First-principles data

[r2SCAN] GeSn3O8 (space group C2/m): mean Ge-site bond distance (CN = 6) = 1.923 Å
[r2SCAN] GeSn2Te2Se (space group C2): mean Ge-site bond distance (CN = 6) = 3.069 Å
[r2SCAN+rVV10] ordered GeS1.5Se0.5 (space group Pm): mean Ge-site bond distance (CN = 6) = 2.443 Å
[r2SCAN] Ge6S5Te (space group C2/m): mean Ge-site bond distance (CN = 6) = 2.784 Å